DFT results

Ir₃ZnGa₂ (P4/mmm), (110) slab, t_film = 4.3 Å; r2SCAN+SOC; WF: 5.0 eV
Sc₃CP (Cmcm), (110) slab, t_film = 13.3 Å; PBEsol; WF: 3.4 eV
FeSbTe (P2₁/c), (001) slab, t_film = 5.9 Å; PBEsol; WF: 4.3 eV
InGa4Al (C2/m), (100) surface, 10.2 Å film; LDA; WF: 4.3 eV
MnNi₂S₆ (C2/m), isolated sheet, 1 layer thick; LDA; WF: 5.9 eV
BaPdIn (P-62m), (10-10) surface, 20.1 Å film; HISS; WF: 2.0 eV
LuCuCoP2 (I-4m2), (100) surface, 5.6 Å film; PBEsol; WF: 4.3 eV
indium bismuthide (P6̄m2), (112̄0) slab, t_film = 12.0 Å; optPBE-vdW; WF: 4.0 eV